Simulation summary

| formula | theory | remark | result |
|---|---|---|---|
| Ag(111)/monolayer TiS3 contact | r2SCAN+rVV10 | - | unrelaxed work of separation W_sep 0.769 J/m^2; vertical separation d_z at the interface 2.70 Å; contact work function 4.55 eV; vacuum level shift on adding the 2D layer 0.376 eV |
| WSe2(0001)/SnTe(110) interface, lattice match 2 | r2SCAN+rVV10 | - | ideal work of separation 0.295 J/m^2; shortest nearest-neighbour distance across the interface 3.59 Å; interfacial dipole energy -0.0549 eV |
| Cu(110)/cubic HfO2(110) stack, lattice match 4 | r2SCAN+rVV10 with HSE06 band edges | this method failed a lab check: a barrier's change between two metals on one substrate | Schottky barrier to the conduction band 2.17 eV; Schottky barrier to the valence band 3.26 eV |
| GaS(0001)/InSe(0001) (P-6m2) interface | r2SCAN+rVV10 with HSE06 band edges | - | valence-band offset (GaS minus InSe) -0.400 eV; conduction-band offset (GaS minus InSe) 0.776 eV |
| Ca(111)/InVO4(010) interface, lattice match 2 | r2SCAN+rVV10 | - | shortest nearest-neighbour distance across the interface 2.17 Å; interfacial dipole energy -3.14 eV |
| PbTi3O7(001)/NaYS2(0001) interface | r2SCAN+rVV10 with HSE06 band edges | - | valence-band offset (PbTi3O7 minus NaYS2) -0.975 eV; conduction-band offset (PbTi3O7 minus NaYS2) -0.870 eV |
| BaWO4(001)/BaSnO3(100) interface | r2SCAN+rVV10 with HSE06 band edges | - | valence-band offset (BaWO4 minus BaSnO3) -1.14 eV; conduction-band offset (BaWO4 minus BaSnO3) 2.49 eV |
| Ga2AsP(100) [zincblende (110)]/SrN6(001) interface | r2SCAN+rVV10 | - | ideal work of separation 0.601 J/m^2; shortest nearest-neighbour distance across the interface 2.06 Å; interfacial dipole energy 0.358 eV |
| TiN(100)/PrN(100) stack | r2SCAN+rVV10 with HSE06 band edges | this method failed a lab check: a barrier's change between two metals on one substrate; 4f levels left out | Schottky barrier to the conduction band -0.468 eV; Schottky barrier to the valence band 0.886 eV |
| In0.9375Ga0.0625As0.9375Sb0.0625/In0.5Al0.5As0.3125Sb0.6875 heterojunction grown on InAs(001) | HSE06 + spin-orbit coupling | - | conduction-band offset (In0.5Al0.5As0.3125Sb0.6875 minus In0.9375Ga0.0625As0.9375Sb0.0625) 1.05 eV; valence-band offset (In0.9375Ga0.0625As0.9375Sb0.0625 minus In0.5Al0.5As0.3125Sb0.6875) -0.288 eV; calculated band gap E_g of In0.9375Ga0.0625As0.9375Sb0.0625 0.202 eV; calculated band gap E_g of In0.5Al0.5As0.3125Sb0.6875 0.963 eV |
| MgAu(111)/BaSi2O5(100) stack | r2SCAN+rVV10 with HSE06 band edges | this method failed a lab check: a barrier's change between two metals on one substrate | Schottky barrier to the conduction band 1.27 eV; Schottky barrier to the valence band 5.41 eV |
| NaMgAs(101)/monoclinic Ga2O3(100) interface | r2SCAN+rVV10 | - | ideal work of separation 0.733 J/m^2; shortest nearest-neighbour distance across the interface 2.05 Å; interfacial dipole energy -1.03 eV |